DFT results

PBEsol ΔSCF on r2SCAN+rVV10 geometries predicts that a C atom (in a molecule with no bond to the surface; bonded to 3 H and N; one of 6 alike) of intact adsorbed HfCp(NMe2)3 on amorphous SiO₂ with 4.1 Si-CH₃ groups/nm² (coverage 0.69 × 10¹⁴ cm⁻²) (remark: not checked against measurements; one small patch, and a learned potential made the glass) has a core-level C 1s binding-energy shift (relative to C bonded to 3 H and N in gaseous HfCp(NMe2)3) of -1.06 eV.

HSE06 ΔSCF on r2SCAN+rVV10 geometries gives a C atom (bonded to 3 H and C; 1.9 Å above the adsorbate-free surface's top heavy atom) of intact adsorbed ZnEt2 on hydroxylated monoclinic HfO₂(1̄11) surface (2.3 terminal OH/nm², 2.3 bridging OH/nm²) (coverage 0.76 × 10¹⁴ cm⁻²) (remark: not checked against measurements) a core-level C 1s binding-energy shift (relative to C bonded to 3 H and C in gaseous ZnEt2) of -1.19 eV.

PBEsol ΔSCF on r2SCAN+rVV10 geometries gives a C atom (in C4H12N2Si; bonded to 3 H and N; C-N 1.46 Å; one of 2 alike) of reacted SiH2(NMe2)2 (split into C4H12N2Si (on O and Ru) and 2 × H (on Ru)) on 0.25 ML O(hcp)/Ru(0001)-(2×2) (coverage 0.99 × 10¹⁴ cm⁻²) (remark: not checked against measurements; other products may be lower; the hole is probably overscreened in this small cell) a core-level C 1s binding-energy shift (relative to C bonded to 3 H and N in gaseous SiH2(NMe2)2, after adding the adsorbate-free surface's work function) of -0.57 eV.

r2SCAN ΔSCF on r2SCAN+rVV10 geometries gives a C atom (in C8H8O2Ru; bonded to H, 2 C and Ru; C-C 1.43 to 1.52 Å, C-Ru 2.25 Å; one of 2 alike) of the adsorbed product of the step Ru(chd)(CO)3 → Ru(chd)(CO)2* + CO (chd = 1,3-cyclohexadiene) on hydroxylated α-Al₂O₃(0001) (15.3 bridging OH/nm²) (coverage 0.73 × 10¹⁴ cm⁻²) (remark: not checked against measurements; the product may have lower forms) a core-level C 1s binding-energy shift (relative to C bonded to H, 2 C and Ru in gaseous Ru(chd)(CO)3, 1.43, 1.51 and 2.22 Å from its heavy neighbours) of -1.62 eV, an initial-state part of the C 1s shift (relative to C bonded to H, 2 C and Ru in gaseous Ru(chd)(CO)3, 1.43, 1.51 and 2.22 Å from its heavy neighbours) of -0.79 eV and a final-state (screening) part of the C 1s shift (relative to C bonded to H, 2 C and Ru in gaseous Ru(chd)(CO)3, 1.43, 1.51 and 2.22 Å from its heavy neighbours) of -0.83 eV.

r2SCAN ΔSCF on r2SCAN+rVV10 geometries gives a C atom (bonded to O and 2 C, and to Mo of the surface; C-O 1.46 Å, C-C 1.47 to 1.50 Å, C-surface Mo 2.16 Å) of intact adsorbed hexafluoroacetylacetone (enol) on bare Mo(110) slab (coverage 0.89 × 10¹⁴ cm⁻²) (remark: not checked against measurements) a core-level C 1s binding-energy shift (relative to C bonded to O and 2 C in gaseous Hhfac, 1.31, 1.36 and 1.52 Å from its heavy neighbours, after adding the adsorbate-free surface's work function) of -3.65 eV, an initial-state part of the C 1s shift (relative to C bonded to O and 2 C in gaseous Hhfac, 1.31, 1.36 and 1.52 Å from its heavy neighbours, after adding the adsorbate-free surface's work function) of -0.82 eV and a final-state (screening) part of the C 1s shift (relative to C bonded to O and 2 C in gaseous Hhfac, 1.31, 1.36 and 1.52 Å from its heavy neighbours, after adding the adsorbate-free surface's work function) of -2.83 eV.

r2SCAN ΔSCF predicts that the Oᵢ defect in 4H-silicon carbide (4H polytype, charge 0, on the C site with 4 Si at 1.88 to 1.90 Å, atom: C with 1 O at 1.41 Å and 3 Si at 1.84 to 1.87 Å, 1.4 Å from the defect) (remark: such values missed their lab check) has a core-level C 1s binding-energy shift (relative to the same site in the perfect crystal) of 0.96 eV, a core-level C 1s binding-energy shift (relative to the mean over C's sites in the perfect crystal) of 0.93 eV, an initial-state part of the C 1s shift (relative to the same site in the perfect crystal) of 0.73 eV and a final-state (screening) part of the C 1s shift (relative to the same site in the perfect crystal) of 0.23 eV.

PBEsol ΔSCF on r2SCAN+rVV10 geometries predicts that a C atom (in C11H24N3Zr; bonded to 3 H and N; C-N 1.45 Å; one of 2 alike) of reacted ZrCp(NMe2)3 (turned into C11H24N3Zr (with H from the slab, on O)) on Si(100)-(2×1) with every dimer capped by one OH and one H, the OH groups aligned on one side of the row (coverage 0.85 × 10¹⁴ cm⁻²) (remark: not checked against measurements; other products may be lower) has a core-level C 1s binding-energy shift (relative to C bonded to 3 H and N in gaseous ZrCp(NMe2)3) of -1.70 eV.